Simulation summary

Task: estimate the DFT (PBEsol) result for cubic Ti3ScN in Pm-3m, no. 221 (at 1.5 gigapascals).
Answer: volume 15 A^3/atom

Task: estimate the PET-OMAD-S (machine-learned potential) result for orthorhombic Ti2CSi in Pmc21, no. 26.
Answer: volume 12 A^3/atom